In3FeZr2 (space group P6_3/mmc)
functional: r2SCAN
remark: not the ground state; doubtful
ΔE_f: -0.2 eV atom⁻¹